Within MACE-MPA-0 (machine-learned potential), orthorhombic ordered InP$_{0.25}$Sb$_{0.75}$ [Amm2] is found to have an isotropic shear modulus μ (Hill approximation) of 17.86 GPa, a modulus of elasticity (Hill average) of 47.21 GPa, a largest normal-mode wavenumber at the simulation cell's Brillouin-zone center of 270.8 cm-1, a Poisson's ratio from the Hill-averaged bulk and shear moduli of 0.322, a theoretical Vickers hardness (H$_v$, empirical model) of 2.697 GPa and an isotropic aggregate V$_P$ of 3.587 km s⁻¹.
The (010) facet of orthorhombic titanium tantalum niobium carbide TiTaNbC$_3$ [Imm2] (6.7 Å film) was studied in rev-vdW-DF2, where its near-Fermi-level density of states (DOS, window half-width ≈ 0.2 eV) equals 0.285 states/eV per atom.
Within GGA-PBEsol, a neutral W-on-Mo antisite in WMoSi4 [Cmmm] (36-atom cell, from the pure elements) is found to have a defect formation enthalpy ΔH$_f$ of 0.5 eV.
orthorhombic CoNiGeSi [Pmc2$_1$] was studied in GGA-PBEsol, where its V/N equals 12 Å3/atom.